DFT results

Formula; Space group; Case; Functional; a-axis length [angstrom]; c-axis length [angstrom]; Doped-site bond distance d_avg, averaged over the 4 nearest neighbours [angstrom]; Change in average atomic volume [%]
chalcopyrite CuBSe₂; I4̄2d, no. 122; Zn on the B site, 1 in 8; r2SCAN; 5.319; 9.881; 2.375; 3.373